Simulation summary

SevenNet-0 (machine-learned potential) gives Ge2 Hf1 Ni2 [I4/mmm, no. 139] a volume of 15 Å³ per atom.

HSEsol gives Bi1 Ca4 N2 Sb1 Zn2 [Pm, no. 6] a volume of 22 Å³ per atom.

PBEsol gives Nb2Mn3Ge [P63/mmc] a volume of 13 Å³ per atom.

PET-MAD-S 1.6 (machine-learned potential) predicts that C1 N1 Nb2 Ta2 [P3m1, no. 156] has a volume of 14 Å³ per atom.

rVV10 predicts that F2 O6 P2 Zr1 [P3̄m1, no. 164] has a volume of 14 Å³ per atom.

r2SCAN gives C2 Er1 Ni1 [Amm2, no. 38] a volume of 12 Å³ per atom.

MACE-MPA-0 (machine-learned potential) predicts that Al6 Cu3 Li1 Ni2 Zr6 [P6̄, no. 174] has a volume of 16 Å³ per atom.

r2SCAN predicts that Au4 In3 Pd2 [C2/c, no. 15] has a volume of 18 Å³ per atom.

PET-OMAD-S (machine-learned potential) predicts that As1 B2 In1 P2 [P3m1, no. 156] has a volume of 16 Å³ per atom.

r²SCAN+rVV10 predicts that Ga3 Ni1 Si2 Y3 [P6̄2m, no. 189] has a volume of 19 Å³ per atom.

r²SCAN+rVV10 gives Cr1 V7 [I4/mmm, no. 139] a volume of 13 Å³ per atom.

Stillinger-Weber (force field) predicts that Cd1 Hg2 S2 Se4 Zn3 [P1, no. 1] has a volume of 24 Å³ per atom.

PBEsol predicts that C4 Hf1 Nb1 Ta1 Ti1 [P1̄, no. 2] has a volume of 11 Å³ per atom.

PBEsol+SOC gives Ga1 Sc1 Ta1 [P4/nmm, no. 129] a volume of 19 Å³ per atom.

PET-OMAD-S (machine-learned potential) gives Al1 Pt1 Zr1 [P6̄2m, no. 189] a volume of 17 Å³ per atom.

PBEsol predicts that Fe4 Ni5 Pd1 [Pmmm, no. 47] has a volume of 11 Å³ per atom.

r2SCAN gives HfZr2Au2NiAl3 [Amm2] a volume of 18 Å³ per atom.

PBEsol gives Ga2 Mn1 Rh2 Ru1 [Cm, no. 8] a volume of 13 Å³ per atom.

Stillinger-Weber (force field) predicts that Cd2 Hg1 Se2 Te2 Zn1 [Cm, no. 8] has a volume of 29 Å³ per atom.

r²SCANh gives K5AuO2Te [P4/mmm] a volume of 30 Å³ per atom.

rev-vdW-DF2 gives Hf1 S16 Sn6 Zr1 [Cm, no. 8] a volume of 23 Å³ per atom.

HSEsol gives Al6 Au1 Hf2 Ni2 Pt3 Zr4 [Cm, no. 8] a volume of 17 Å³ per atom.

PBEsol predicts that Co2 Nb1 P2 Ta1 [Pmn2₁, no. 31] has a volume of 12 Å³ per atom.

PBEsol predicts that Ag3 La2 Ni1 [Pmm2, no. 25] has a volume of 22 Å³ per atom.